compound, symmetry, case, functional, remark, result
MnPt8, I4/mmm, -, r2SCAN, -, volume per atom 15.1 Å^3/atom
Ag6Mo10O33, P-1, (011) facet, r2SCAN, -, surface energy γ 0.25 J/m2
Na2Pb3Br8, R-3m, -, HSE06, -, calculated lowest direct bandgap 3.87 eV
Ag7Cd16InGa8S32, Cm, (010) surface, r2SCAN, perhaps lowered by a distortion, surface energy γ 0.60 J/m2